Computed values

crystal	case	method	remark	(2+/+) CTL above the VBM [eV]	(2+/+) CTL below the CBM [eV]	(+/0) CTL above the VBM [eV]	donor ionization energy (+/0) [eV]	acceptor ionization energy (0/-) [eV]	(0/-) CTL below the CBM [eV]
amorphous HfAl2O5	W on Hf's site, mean over sites	hybrid DFT (HSE06)	this method failed its lab check; a learned potential made the glass	2.58	3.15	3.52	2.21	4.63	1.10